Computed values

When an O atom (bonded to 3 In and 1 Zn; 3.54 Å from the defect) at interstitial H (charge +1; as a hydroxyl; nearest metals Zn at 2.4 Å, Zn at 2.5 Å, Zn at 2.5 Å, Zn at 2.6 Å and In at 2.7 Å) in amorphous indium zinc oxide with an atomic In:Zn ratio of 1:5 is calculated with HSE06 on r2SCAN geometries (remark: such values missed their lab check; a learned potential made the glass), the ¹⁷O quadrupole coupling constant (C_Q) is 2.76 MHz.
We ran r2SCAN with semicore states on an O atom (bonded to 2 In and 1 Ga at 1.85 to 2.19 Å) in a-In–Ga–Zn–O with cation ratio In:Ga:Zn = 3:2:1 (defect-free, quenched sample 6) (remark: such values missed their lab check; a learned potential made the glass) and found that its ¹⁷O quadrupole coupling constant (C_Q) is 4.71 MHz.